Calculated properties

Cd3PbS2Se2 (space group R3m, no. 160) was studied in TASK (remark: doubtful), where its electron effective mass equals 0.83 electron masses.
Within AM05, higher manganese silicide Mn4Si7 (ε = +1.6% along [001], all other strain components zero) (remark: doubtful) is found to have an electron effective mass of 5.13 electron masses.